Simulation summary

With ωB97M(2)//PBE0-D3(BJ), we obtain for the gas-phase reaction Y(dmap)3 → Y(dmap)2 + dmap (dmap: 1-dimethylamino-2-propoxo) (remark: not checked against measurements; the functionals disagree widely) a bond dissociation enthalpy at 298 K of 539.0 kJ/mol.